CdZn$_2$Se$_3$, neutral vacant Zn site in a sheet, 36-atom simulation cell, with respect to the elemental phases by DFT (PBEsol) → formation energy 2.35 eV
Ca2SF2, (11-20) film, about 10 Å thick (on the ordered crystal's own axes) by HSEsol → ionization energy 5.24 eV
VMoRu(100) surface (space group No. 129), film thickness 4.5 Å by PET-OMat-S (machine-learned potential) → surface energy 2.93 J/m2
TaNbMo$_2$ (space group No. 123), Zr substituting for Ta, 1-in-8 replacement by r2SCAN+SOC → substitution energy 0.68 eV
Mg5In4Al (space group P4/mmm) by optB88-vdW (remark: doubtful: it includes the strain energy of another functional's geometry) → formation energy -0.05 eV/atom
NbW$_3$Mo$_2$(101) surface (space group No. 123), film thickness 12.0 Å by WC → density of states within about 0.2 eV of the Fermi level 0.666 states/eV per atom
Ca$_2$SCl$_2$ (space group No. 166) by rVV10 → bulk modulus 27 GPa
Zr2TiAl3 (space group P63/mmc), (10-10) surface, 14.0 Å film by DFT (r2SCAN) → mean distance to the nearest neighbour 2.778 Å, distance between the film's outermost nuclei 12.85 Å, shortest distance between two atoms 2.579 Å
Ni$_5$Si(010) surface (space group No. 65), film thickness 10.2 Å by DFT (PBEsol) → density of states within about 0.2 eV of the Fermi level 1.167 states/eV per atom, largest spin moment on one atom 0.213 μB
Fe$_7$Ir (space group No. 139) by DFT (PBEsol) → bulk modulus 212 GPa
Co3CuAl4 (space group P4/mmm) by DFT (PBEsol) → elastic constant C33 241.1 GPa, elastic constant C44 137.8 GPa, Poisson's ratio (Hill average) 0.249, longitudinal speed of sound in a polycrystal 7.116 km/s, transverse speed of sound in a polycrystal 4.115 km/s, elastic Debye temperature 600.1 K
Sc$_6$Te$_3$SeS$_2$(010) surface (space group No. 12), film thickness 5.8 Å by v2-sregTM → density of states within about 0.2 eV of the Fermi level 0.716 states/eV per atom
BaMnP$_2$S$_8$(10-10) surface (space group No. 147), film thickness 10.0 Å by r2SCAN+rVV10 → ionization energy 6.00 eV
Ba$_3$Zr$_2$PbO$_9$ (space group No. 164) by DFT (r2SCAN) → volume 15.2 Å³/atom
Pb$_2$RuBiO$_6$, (001) film, roughly 8 angstroms thick, using the ordered phase's crystallographic axes, outermost lead atoms replaced by barium by DFT (PBEsol) → largest spin moment on one atom 1.441 μB
RuAl$_8$, (100) film, roughly 13 Å in thickness, a {110} face of the cubic parent, outermost aluminum substituted with gallium by hybrid DFT (HSE06) → density of states within about 0.2 eV of the Fermi level 0.370 states/eV per atom
Y$_2$Au$_2$Zn$_3$ (space group No. 12) by MS-PBEl → density of states within about 0.4 eV of the Fermi level 0.539 states/eV per atom
TaSn$_2$PtSe$_8$ (space group No. 156), S substituting for Se (site 5 of 8), 1-in-32 replacement by hybrid DFT (HSE06) (remark: doubtful: it includes the strain energy of another functional's geometry) → substitution energy 0.12 eV
PtBiS(001) surface (space group No. 198), film thickness 12.6 Å by DFT (LDA) → work function 4.77 eV
CdHg$_2$SeTe$_2$ (space group No. 44) by hybrid DFT (HSE06) → calculated smallest direct gap 0.261 eV
La$_3$NiSn (space group No. 194), Cd substituting for Sn, 1-in-6 replacement by BEEF-vdW → substitution energy 0.83 eV
Mn$_3$WO$_6$ (space group No. 146), neutral vacant O site (site 2 of 2), 40-atom supercell by evGW@r2SCAN → calculated widest gap near the Fermi level 2.611 eV, calculated gap between filled and empty levels 2.611 eV
La6PAs5 (space group C2/m) by DFT (r2SCAN) → lattice constant a 7.569 Å, lattice constant b 13.11 Å, lattice constant c 7.568 Å, density 5.813 g/cm³, mean distance to the nearest neighbour 3.073 Å, β of the conventional cell 109.5 °
Zr$_2$Zn$_3$Ga$_3$ (space group No. 47) by DFT (PBEsol) → density of states within about 0.4 eV of the Fermi level 0.260 states/eV per atom
Ca$_2$PtP(010) surface (space group No. 38), film thickness 8.6 Å by hybrid DFT (HSE06) → density of states within about 0.2 eV of the Fermi level 0.411 states/eV per atom
Pt3Cu2 (space group P4/m), (110) surface, 17.2 Å film by DFT (r2SCAN) → mean distance to the nearest neighbour 2.620 Å, distance between the film's outermost nuclei 16.20 Å, shortest distance between two atoms 2.508 Å
Rb2PdH4 (space group I4/mmm) by HISS (remark: doubtful) → hole mass (harmonic mean over directions) 8.746 m_e
ScOsGe (space group No. 189), neutral vacant Os site, 27-atom simulation cell, with respect to the elemental phases by DFT (r2SCAN) → formation energy 1.05 eV
TaMo$_3$ (space group No. 12) by DFT (r2SCAN) → calculated band gap 0.00 eV
Cd$_4$HgSeTe$_4$ (space group No. 1) by DFT (r2SCAN) → formation energy -0.51 eV/atom
Fe$_3$Pt$_4$Ni (space group No. 51), Cu substituting for Fe (site 2 of 3), 1-in-12 replacement by r2SCAN+rVV10 → spin polarisation near the Fermi level -47.39 %, net spin moment of the cell 45.57 μB, largest spin moment on one atom 3.415 μB
HfSn$_4$S$_3$Se$_7$ (space group No. 156), neutral vacant Se site (site 7 of 7), 45-atom supercell by HSE06+D3(BJ) → calculated widest gap near the Fermi level 0.863 eV, calculated gap between filled and empty levels 0.863 eV